Simulation summary

InGaZnO4 in a low-density amorphous state at 5.24 g/cm³, O atom (bonded to 1 In, 1 Ga and 1 Zn; 3.17 Å from the defect) at interstitial H (charge -1; as H on metal; nearest metals Ga at 1.5 Å, Ga at 2.8 Å, Zn at 3.0 Å, Ga at 3.1 Å and Zn at 3.7 Å)
functional: HSE06 on r2SCAN geometries
remark: such values missed their lab check; a learned potential made the glass; usually not the lowest form at this charge
quadrupole coupling C_Q of ¹⁷O: 4.49 MHz